Simulation summary

- PrPmV2O8 (I-4m2): r2SCAN meta-GGA (remark: 4f levels left out) calculated minimum vertical gap between the valence and conduction bands 3.38 eV
- Ce2PrSmN4 (P2/m): r2SCAN meta-GGA μ_tot (excl. Pr 4f and Sm 4f moments) 0.00 μB per formula unit
- MnRh2Ti (P4/mmm, No. 123): r2SCAN meta-GGA spectral reflectance R(λ) at 450 nm 54 %, spectral reflectance R(λ) at 550 nm 50 %, spectral reflectance R(λ) at 633 nm 53 %, spectral reflectance R(λ) at 650 nm 53 %
- Rh5Zn3 (Cmmm): r2SCAN meta-GGA CIELAB lightness 86, CIE a* 0.00, CIE b* 6, CIE 1976 a,b chroma 6